VTe3 (No. 11) by r2SCAN+rVV10 => maximum integrated spin magnetization within an atomic sphere 1.79 μB